Calculated properties

Crystal; Symmetry; Case; Functional; Remark; ΔEf [eV]
PtPd14Bi; Amm2; neutral Pt-on-Pd antisite (site 7 of 7), 32-atom cell, from the pure elements; SevenNet-l3i5 (machine-learned potential); -; 0.0
K2PdF6; P-3m1; neutral K vacancy, 27-atom cell, from the pure elements; DFT-LDA; doubtful: it includes the strain energy of another functional's geometry; 6.5
BaFeN3; P-1; point defect V(N)× (site 1 of 3), 30-atom host supercell, chemical potentials taken from the elemental phases; SevenNet-l3i5 (machine-learned potential); -; 0.6
Nb2IrRh; P4/mmm; point defect Nb(Ir)×, 32-atom host supercell, chemical potentials taken from the elemental phases; PET-OMAD-S (machine-learned potential); -; 1.9
Zn3Al2Sn3N8; P-4; neutral Al interstitial, 32-atom cell, from the pure elements; HSE06 hybrid DFT; doubtful: it includes the strain energy of another functional's geometry; 3.7
LaY2ScP4; P2/m; point defect V(Sc)×, 32-atom host supercell, chemical potentials taken from the elemental phases; GGA-PBEsol; -; 6.7
Pd14AuBi; P4/mmm; point defect Au(Pd)× (site 4 of 5), 32-atom host supercell, chemical potentials taken from the elemental phases; PET-OMat-S (machine-learned potential); -; -0.3
Al5NP4; I-4; point defect V(Al)× (next to 4 P), 30-atom host supercell, chemical potentials taken from the elemental phases; MACE-MPA-0+D3(BJ) (machine-learned potential); -; 3.9
SrNi4SbAs2; P4/mmm; neutral H interstitial, 32-atom cell, from the pure elements; SOGGA; doubtful: it includes the strain energy of another functional's geometry; 0.1
Ti5Ru8Al3; P2/m; point defect V(Ti)× (next to 8 Ru), 32-atom host supercell, chemical potentials taken from the elemental phases; HSE06 hybrid DFT; doubtful: it includes the strain energy of another functional's geometry; 6.4
ordered Ge1.5Si1.5N4; Cc; point defect V(N)× (site 6 of 8), 28-atom host supercell, chemical potentials taken from the elemental phases; GGA-PBEsol; -; 4.4
Ca2Pd4ZnSb3; P-4m2; point defect V(Sb)× (4-fold site), 30-atom host supercell, chemical potentials taken from the elemental phases; SCAN+rVV10; doubtful: it includes the strain energy of another functional's geometry; 3.0
HfRh4Zn2Ga; P4/mmm; point defect V(Hf)×, 32-atom host supercell, chemical potentials taken from the elemental phases; PET-OMAD-S (machine-learned potential); -; 4.6
AgBrCl; -; neutral Ag vacancy in a sheet, 36-atom cell, from the pure elements; HSE06 hybrid DFT; doubtful: it includes the strain energy of another functional's geometry; 1.3
ordered Sn0.125Ge0.25Si0.625; P-42m; point defect Cu(i)×, 32-atom host supercell, chemical potentials taken from the elemental phases; r2SCAN meta-GGA; -; 1.7
VMnIrNi; Pmmm; point defect v(Ni)×, 32-atom host supercell, chemical potentials taken from the elemental phases; GGA-PBEsol; doubtful; 2.8